Simulation summary

half-Heusler HfNiSi, -0.75% (001) biaxial strain
functional: PW91
lowest optical phonon frequency at Γ (imaginary shown as negative): 238.5 cm^-1

Pb4S2SeTe in I-4m2
functional: MACE-MPA-0 (machine-learned potential)
lowest optical phonon frequency at Γ (imaginary shown as negative): -59.87 cm^-1

LiAgO in #111
functional: SevenNet-0 (machine-learned potential)
lowest optical phonon frequency at Γ (imaginary shown as negative): 28.27 cm^-1

Zn3SeTe2 in #156
functional: PBEsol
lowest optical phonon frequency at Γ (imaginary shown as negative): 36.68 cm^-1

PbGe5 in P21
functional: PET-MAD-S 1.6 (machine-learned potential)
lowest optical phonon frequency at Γ (imaginary shown as negative): 37.65 cm^-1

In2AlP3 in #164
functional: PBEsol
lowest optical phonon frequency at Γ (imaginary shown as negative): 81.00 cm^-1

ZrGeSi2O8 in #6
functional: rigid-ion Morse (force field)
lowest optical phonon frequency at Γ (imaginary shown as negative): -161.3 cm^-1

MgZnTe2 in #115
functional: MACE-MPA-0+D3(BJ) (machine-learned potential)
lowest optical phonon frequency at Γ (imaginary shown as negative): 45.60 cm^-1